Calculated properties

In4Ge(PF6)4BrF (P1), gap: G0W0 / the Bethe-Salpeter equation (on r2SCAN's bands) / E_b^BSE (lowest singlet exciton) 2.250 eV / energy separation from S_1 to the first bright excitonic state 594 meV / energy of the first non-dark singlet exciton relative to the lowest singlet 0.000 meV / total oscillator strength per unit volume of the lowest-energy bright exciton 0.29 per nm³ / oscillator strength of the first bright exciton along its strongest polarization direction 0.9 per nm³ / ΔE_ST 1178.5 meV
Al2Mo3O12 (Ia-3d), window: 120 400 / r2SCAN / frequency of the most intense Raman mode in the 120–400 cm⁻¹ range 303 cm⁻¹ / Raman efficiency of the most intense line between 120 and 400 cm⁻¹ 74.7 10⁻⁹ per cm and steradian / combined scattering efficiency of all Raman peaks from 120 to 400 cm⁻¹ (longitudinal optical phonons omitted) 88.9 10⁻⁹ per cm and steradian / fraction of the full spectrum's integrated Raman intensity due to the strongest line from 120 to 400 cm⁻¹ 13 %
Rb4Pd (P-3m1) / r2SCAN+rVV10 / net magnetic moment μ 0.00 μB/atom
K2Cu4Si3Te9 (Im-3) / HSE06 / computed direct gap E_g^dir 0.67 eV
BSO4F (R3) / r2SCAN / cell volume per atom 12.4 Å3/atom
Re8OsPt (P-3m1) / r2SCAN / formation energy per atom -0.12 eV per atom
Sn3As3P (I213), temperature: 300 / Boltzmann equation in PET-MAD, on a structure that the potential relaxed and DFT didn't / mode-averaged relative phonon linewidth ⟨Γ/ω⟩ (MLFF + BTE, 300 K) 0.49 % / 4ph share of the total scattering rate of heat-carrying phonons at 300 K (phonon BTE with an ML potential) 11.4 % / phonon MFP at 50% of cumulative κ_L at 300 K from the Boltzmann transport equation with an MLIP 202.2 nm
WSb6O12 (R-3) / HSE06 / computed band gap 3.61 eV
Lu3GeS2 (C2/c) / r2SCAN / formation energy per atom -1.80 eV per atom
CuPd3O4 (Pmna) / r2SCAN+U / theoretical density 7.70 g cm⁻³
GaSiCN (P3m1) / r2SCAN / cell volume per atom 10.8 Å3/atom
Mg3Zn(O2)4(10-11) surface (R-3) / r2SCAN / surface energy γ 0.98 J m⁻²
Na2BiAsS4 (P1) / r2SCAN+rVV10 / computed band gap 1.22 eV
MoSi12As6 (R-3) / r2SCAN / formation energy per atom 0.13 eV per atom
La3Ti4Si2N11 (P4bm) / revTPSS / formation energy per atom -1.41 eV per atom
Be2GeSiN4 (Pc), temperature: 300 / HSE06 / c-axis lattice thermal conductivity at 300 K from the Boltzmann transport equation with HSE06 79.50 W m⁻¹ K⁻¹